DFT results

According to PET-OMAD-S (machine-learned potential), NbTiC2 (space group No. 123) has a compression modulus of 256 GPa. At the r²SCAN level, WGeTa (space group I4mm) shows a compression modulus of 219 GPa. According to DFT-LDA, PbCdSe2 (space group No. 115) has a directionally averaged hole effective mass (harmonic mean) of 0.617 m₀. According to r²SCAN, InB3N4 (space group No. 215) has an electron band mass of 0.82 m₀.